{"compound": "Y4C3", "space_group": "I-43d", "method": "HSE06", "calculated minimum direct energy gap [eV]": 1.14, "calculated Eg (with SOC) [eV]": 1.13}
{"compound": "Mg2Pd5GeSi2", "space_group": "P4/mbm", "method": "r2SCAN", "Si 3p orbital occupancy per atom": 3.0, "barycentre of the filled part of the Si 3p band referenced to the Fermi energy [eV]": -4.50}
{"compound": "BiIrAs", "space_group": "No. 14", "method": "r2SCAN", "elastic constant C44 [GPa]": 73.3, "elastic constant C55 [GPa]": 70.0, "elastic constant C66 [GPa]": 92.7, "elastic constant C15 [GPa]": 10.5, "elastic constant C25 [GPa]": -20.1, "elastic constant C35 [GPa]": -17.0}
{"compound": "Li2CeHfSe4", "space_group": "P2/m", "method": "r2SCAN", "average net Bader charge per Li atom [e]": 0.91, "average net Bader charge per Ce atom [e]": 1.68, "average net Bader charge per Hf atom [e]": 1.94, "average net Bader charge per Se atom [e]": -1.36}
{"compound": "Bi₂RhLa", "space_group": "No. 139", "method": "r2SCAN+rVV10", "reflectivity (450 nm) [%]": 46, "reflectivity (550 nm) [%]": 49, "reflectivity (633 nm) [%]": 53, "reflectivity (650 nm) [%]": 55}
{"compound": "Ru₄FeTa₅", "space_group": "No. 123", "method": "r2SCAN", "CIELAB lightness": 77, "redness (a*)": 0.00, "CIELAB b*": -2, "CIE 1976 a,b chroma": 2}
{"compound": "Pr9Sb5O5", "space_group": "P4/n", "method": "r2SCAN+rVV10", "unscreened Drude ħω_p [eV]": 2.08, "smallest principal Drude plasma energy ħω_p [eV]": 1.05, "lowest plasmon excitation energy [eV]": 13.20, "total solar absorptance of an opaque surface [%]": 67, "visible light transmission (VLT) through a 10 nm film [%]": 39, "width of the hyperbolic region [eV]": 0.24}
{"compound": "MgB₂F₈", "space_group": "No. 12", "method": "HSE06", "calculated energy band gap [eV]": 10.78}
{"compound": "GaCu₅Si", "space_group": "No. 63", "method": "r2SCAN", "volume-normalised absorption cross-section of a small spherical particle in water over 400–700 nm [μm²/μm³]": 15, "volume-normalised absorption cross-section of a small spherical particle in water over 700–1350 nm [μm²/μm³]": 3.8}
{"compound": "Pd₃Rh₂Sc₄", "space_group": "No. 164", "method": "r2SCAN", "real part of the dielectric function at 633 nm": -2.3, "imaginary permittivity ε″ at 633 nm": 13}
{"compound": "Al₂Fe₂Mn₂CrW", "space_group": "No. 115", "method": "r2SCAN", "electric field gradient (EFG) Vzz at manganese nuclei [×10²¹ V/m²]": -2.64, "manganese electric field gradient (EFG) asymmetry parameter": 0.63, "abs(CQ) for Mn [MHz]": 21.1, "Mn NQR frequency ν_NQR (highest line) [MHz]": 5.93, "electric field gradient (EFG) Vzz at iron nuclei [×10²¹ V/m²]": -3.58, "iron electric field gradient (EFG) asymmetry parameter": 0.40}
{"compound": "C₂H₉Ag₂N₂S₃Sb", "space_group": "No. 7", "method": "r2SCAN+rVV10", "energy above the ground-state hull [meV per atom]": 50, "crystal binding energy relative to isolated atoms [eV/atom]": 3.63, "D_calc [g/cm^3]": 3.50, "formation energy E_f calculated with spin–orbit coupling (SOC) [eV/atom]": -0.244}